First-principles data

* La5Ag4Al [P4/mmm]: r2SCAN cell length a 3.793 Å, c-axis lattice parameter 19.28 Å, density 6.903 g/cm³, average distance from each atom to its closest neighbor 3.297 Å, shortest interatomic distance 3.295 Å
* Sc12TiAl3 [P4/mmm], neutral Al interstitial (Al_i), 32-atom cell, from the pure elements: PBEsol ΔEf 1.4 eV
* Pt2CuAl [I4/mmm], Al-site Sn (Sn_Al), 1 in 8: PBEsol (remark: doubtful) energy of substitution 1.6 eV
* L12 Cu3Zn, (111)-oriented surface, 4.2 Å film: PBEsol (remark: doubtful: the k-mesh, or the interpolation on it, may be too coarse) N(E) within ~0.2 eV of EF 0.378 states/eV per atom
* In3Al2P4Sb [R3m], (11-20)-oriented surface, 8.3 Å film: PBEsol electron affinity (EA) 4.1 eV
* BaCa3Ge2 [Pmc21], (010)-oriented surface, 9.0 Å film: TM computed direct band gap 0.197 eV
* Hg2Zn3Te5 [Cm]: HSE06 computed bandgap energy 1.1 eV
* Mg3VO4 [Cmmm], Mg-site Ca (Ca_Mg) (site 1 of 2), 1 in 12: LDA M_tot per cell 0.004 μB, largest local magnetic moment (spin contribution) 2.293 μB
* Ba2LaHfO6 [C2/m]: BEEF-vdW N(E) within ~0.4 eV of EF 0.950 states/eV per atom
* Nb4Mo3Cr [P4/mmm], (110) surface, 11.2 Å film: r2SCAN computed bandgap energy 0.0 eV
* BaIrSbO6 [P312], neutral Sb interstitial, 27-atom cell, from the pure elements: MACE-MPA-0+D3(BJ) (machine-learned potential) ΔEf -1.7 eV
* Co2Pt3Mn4 [C2/m]: MACE-MPA-0 (machine-learned potential) shear modulus (VRH average) 69.65 GPa, Hill-averaged Young's modulus 178.8 GPa, highest Γ-point phonon frequency of the simulation cell 211.9 cm-1, VRH Poisson's ratio 0.283, longitudinal sound speed in the polycrystalline material 4.319 km s⁻¹, transverse sound velocity vt of the polycrystalline aggregate 2.375 km s⁻¹
* Mg2Ga2S5 [P-3m1], freestanding sheet, 1 layer: r²SCAN+rVV10 computed direct band gap 1.971 eV
* Y3IrAg2 [P-3m1], (10-10)-oriented surface, 8.6 Å film: r2SCAN vacuum work function 3.3 eV
* Rb2TeO2F4, (110) surface slab, about 10 Å thick ({10-10} on the underlying hexagonal axes), with K for the outermost Rb: HSE06 computed bandgap energy 5.0 eV
* Zr4I4Br3Cl [P1]: r²SCAN+D3(BJ) directionally averaged hole effective mass (harmonic mean) 0.976 m_0, shear modulus (VRH average) 15.84 GPa, Hill-averaged Young's modulus 39.21 GPa, ΔH_mix relative to ZrICl (Cm) and ZrIBr (Cm) 1.250 meV per atom, VRH Poisson's ratio 0.238